HfZr2SSe5 in Cm | SCAN | calculated bandgap 0.80 eV
HfV₅W₂ in No. 139 | r²SCAN+SOC | calculated bandgap 0.00 eV